Calculated properties

Compound & Case & Theory & WBI(Te–O$_{oxo}$) & WBI(Te–OH) \\
\hline
[TeO$_{2}$(OH)]− in water & trigonal-pyramidal geometry, singlet state & ωB97M-V/SMD//B3LYP-D4 with no outer waters & 1.04 & 0.62 \\